Calculated properties

Within RPBE on rescaled r2SCAN geometries, brittle cleavage parallel to the (100) crystallographic plane of NiSi (space group #62) (MnP prototype, lattice parameters b < a < c, cut across a 0.73 Å interplanar gap, each side ending in Si) (remark: not checked against measurements) is found to have a rigid W_sep (both faces together, unrelaxed) of 3.96 J/m2 and a σ_max of the rigid traction–separation curve (estimated at the r²SCAN peak position) of 29.9 GPa.
Within r2SCAN, brittle cleavage parallel to the (0001) crystallographic plane of GeTe (space group #160) (polar rhombohedral structure, cut between atomic planes 2.24 Å apart, with Ge outermost on one side and Te on the other) (remark: not checked against measurements; may depend on the slab's thickness) is found to have a rigid W_sep (both faces together, unrelaxed) of 0.555 J/m2 and a rigid decohesion energy per bond crossing the cleavage plane of 0.18 eV.
Brittle cleavage parallel to the (11-20) crystallographic plane of C (space group #194) (graphitic phase, cleaved between atomic planes spaced 1.23 Å apart) was studied in rev-vdW-DF2 on rescaled r2SCAN+rVV10 geometries (remark: not checked against measurements), where its rigid W_sep (both faces together, unrelaxed) equals 12.26 J/m2 and its ideal cleavage strength (rigid separation, estimated at the r2SCAN+rVV10 peak-stress opening) equals 111.4 GPa.
a melt-quenched W2N film of about 10 Å thickness between two fcc Rh(111) crystals (lowest-energy of 3 small models, layers bottom-up, close-packed directions parallel, leads aligned) was studied in RPBE (remark: the same calculation in r2SCAN missed its lab check; a learned potential made the glass), where its minimum rigid work of separation over all cuts equals 2.98 J/m2, its relaxed work of separation at the weakest unrelaxed cut equals 2.86 J/m2, its unrelaxed work of separation of the lower Rh/W2N interface equals 4.90 J/m2 and its W_sep (rigid), W2N to upper Rh equals 5.12 J/m2.